## AgAuAlGaSe4 [I-4, tetragonal]
hybrid DFT (HSE06) results
remark: doubtful: the cell and its end members may not have kept one structure
ΔE_mix vs. I-4 AgAuGa2Se4 and I-4 AgAuAl2Se4: 1.169 meV per atom